Simulation summary

the copper cobalt nickel germanide CuCoNiGe2 (No. 6) (2 + 2 superlattice) was studied in SevenNet-l3i5 (machine-learned potential), where its Debye temperature from elastic constants equals 348.2 K.
Within PBE0, the strontium zirconium titanium oxide Sr2ZrTiO6 (No. 25) is found to have a calculated band gap Eg of 4.81 eV.
A sheet of Sb2Se2Te was studied in PBE+D3(BJ), where its lattice parameter a equals 4.082 angstrom, its mean distance to the closest neighbouring atom equals 2.904 angstrom and its distance between the outermost atomic planes equals 6.984 angstrom.
Sc2TaNbAuAg (Cm) (1 + 1 superlattice) was studied in PBE, where its DOS within ~0.4 eV of EF equals 0.750 states/eV per atom.
LaGe2 (P6/mmm) was studied in LDA, where its lattice parameter a equals 4.363 angstrom, its c equals 4.129 angstrom, its calculated density equals 6.934 g/cc, its mean distance to the closest neighbouring atom equals 2.765 angstrom and its average distance between La and its 12 nearest neighbours equals 3.257 angstrom. Experimentally, LaGe2 (α-ThSi2 type, I41/amd) has a density of 7.059 g/cm³ (pycnometric).
A two-dimensional structure of BiSbTe3 (two layers, parallel, Te over Te) was studied in LDA, where its ionization potential (IP) equals 5.14 eV.
Within PBE, Al2AsB2N2P (No. 156) (3 + 3 superlattice) is found to have a ΔEf of -0.63 eV per atom.
A sheet of GaSe (two layers, turned 180°, Se over Se) was studied in PBEsol+D3(BJ), where its CBM depth below vacuum equals 4.00 eV.
Within PET-OMat-S (machine-learned potential), AlAsHf2Te2 (No. 115) is found to have a single-crystal elastic constant C44 of 42.95 GPa, a maximum zone-centre vibrational frequency of the computational cell of 292.6 cm-1, a Poisson's ratio (Voigt–Reuss–Hill average) of 0.181, a polycrystalline P-wave velocity of 3.385 km/s, a speed of sound (shear waves, polycrystal) of 2.112 km/s and a Debye temperature from elastic constants of 244.8 K.
Ge2S4Se3Sn2Te (No. 156) (4 + 4 superlattice) was studied in PBE+D3(BJ), where its cell volume per atom equals 22.7 Å³ per atom.
the zirconium tin selenide ZrSnSe4 (No. 156) was studied in LDA (remark: doubtful: the gap is so narrow that the bands may be inverted), where its conduction-band effective mass equals 0.40 m_e.
Within PET-OMat-S (machine-learned potential), TiNbSiGe (Pmm2) (remark: doubtful: it relaxed to a cell whose proportions differ from the given one's by over 8%) is found to have a ΔEf of -0.38 eV per atom.